Calculated properties

When the N-H pair (N_{i}–H_{i}) in gallium nitride (q = +1, S = 1/2, approximately C1 symmetry) is calculated with DD-PBE0 on HSE06 geometries, the combined contribution of all gallium atoms to the net spin magnetisation is 0.05 electrons, the combined contribution of all hydrogen atoms to the net spin magnetisation is 0.01 electrons and the combined contribution of all nitrogen atoms to the net spin magnetisation is 0.94 electrons.